First-principles data

Compound & Symmetry & Case & Functional & Result \\
\hline
cubic ordered PbTe$_{0.25}$Se$_{0.75}$ & Pm-3m & - & PBEsol & lattice constant a 6.182 angstrom; D$_{calc}$ 8.388 g/cc; mean NN distance 3.091 angstrom; minimum distance from Pb to its nearest neighbors 3.091 angstrom; d$_{max}$ from Pb to its first coordination shell 3.091 angstrom \\
monoclinic OPb$_6$Te$_5$ & C2/m & +1.2% biaxial strain in the (001) plane & PBE & lattice constant a 23.79 angstrom; b-axis length 4.609 angstrom; unit-cell parameter c 7.771 angstrom; D$_{calc}$ 7.788 g/cc; mean NN distance 2.928 angstrom; minimum distance from O to its nearest neighbors 2.257 angstrom \\